Simulation summary

Q: What does DFT-PBEsol give for Sr2SO5 in C2?
A: The calculated band gap is 1.54 eV.

Q: What does DFT-PBEsol give for Fe3Al in Immm?
A: The total magnetic moment per atom is 1.44 μB per atom.
In experiments on Fe3Al (Fm-3m), the saturation moment per atom is 1.3 μB.

Task: estimate the DFT-PBEsol result for a (010) slab of GdO2 in C2/m, monoclinic (7.8 Å film).
Answer: maximum site-projected spin moment 6.834 μ_B

Q: What does r²SCAN+rVV10 give for a Mo-on-Al substitution in cubic aluminum nitride in F-43m, cubic (1 in 16)?
A: The net μ_spin per cell is 2.999 μ_B and the maximum site-projected spin moment is 1.495 μ_B.

Task: estimate the TM result for a Ge-on-O substitution in rock-salt quicklime in Fm-3m, cubic (12.5% Ge).
Answer: net μ_spin per cell 2 μ_B and maximum site-projected spin moment 0.712 μ_B

Q: What does HISS give for a (100)-oriented slab of HfPtPd2 (about 10 Å thick ({110} on the underlying tetragonal axes), with Ni for the outermost Pd)?
A: The work function Φ is 3.87 eV.

Q: What does PET-OMat-S (machine-learned potential) give for Nb2Mo6C3N5 in P3m1?
A: The bulk modulus is 325 GPa.

Task: estimate the WC result for Y2AuIn8 in Cmmm.
Answer: D(E) averaged from about 0.4 eV below to about 0.4 eV above E_F 0.415 states/eV per atom

Task: estimate the MS-PBEl result for ScHf3Al8 in P3m1, trigonal.
Answer: D(E) averaged from about 0.4 eV below to about 0.4 eV above E_F 0.400 states/eV per atom

Q: What does DFT-PBEsol give for a (100) slab of In4GaP4As in Imm2, orthorhombic (8.2 Å film)?
A: The conduction band minimum below the vacuum level is 4.01 eV.

Q: What does HSE12s give for a (100) slab of BeHgS2 in Pna2_1, orthorhombic (9.6 Å film)?
A: The ionisation energy is 6.70 eV.

Task: estimate the DFT-PBEsol result for Mg3VRh4 in R-3m, rhombohedral (remark: without LO-TO splitting).
Answer: highest-frequency Γ mode without LO–TO splitting 338 cm^-1

Q: What does HSE06@PBE give for α-CsReO4 in I41/amd?
A: The calculated band gap is 5.94 eV.

Q: What does HISS give for Ti8C3N4 in C2/m, monoclinic?
A: The D(E) averaged from about 0.4 eV below to about 0.4 eV above E_F is 0.231 states/eV per atom.

Q: What does DFT-HSE06 give for a (11-20) slab of LiCaGaF6 in P312, trigonal (5.1 Å film)?
A: The calculated E_g (direct) is 7.579 eV.

Task: estimate the DFT-HSE06 result for Zr3MoSi2 in Pmc2_1, orthorhombic.
Answer: D(E) averaged from about 0.4 eV below to about 0.4 eV above E_F 0.515 states/eV per atom